Simulation summary

We ran MACE-MPA-0 (machine-learned potential) on Pt3 Se4 Te2 in C2/m (remark: without LO-TO splitting) and found that its top zone-centre optical mode is 196 cm^-1.
When a neutral Li vacancy in Li6VCl8 Suzuki phase (30-atom simulation cell) is calculated with PBE, the computed electronic gap between occupied and empty levels is 0.000 eV.
When the (11-20) ordered Ga0.5Al0.5N surface in R3m (6.3 Å thick film) is calculated with PBE, the average nearest-neighbour interatomic distance is 1.854 Å, the extent of the slab's atomic coordinates along the surface normal is 4.886 Å and the shortest interatomic contact is 1.801 Å.
When the (110) rocksalt yttrium mononitride surface in Fm-3m (6.9 Å thick film) is calculated with r²SCAN, the E_vac − E_VBM is 2.94 eV.